crystal; space group; system; theory; result
Mg2CdSe3; Cc; -; r²SCAN; formation energy per atom -1.23 eV atom⁻¹
Ca3SeC3; No. 187; uniaxially strained by -0.75% along [0001]; HSE; "computed minimum direct band gap 2.791 eV; strain energy Es 0.443 meV per atom; uniaxial stress σ (positive in tension) -0.991 GPa"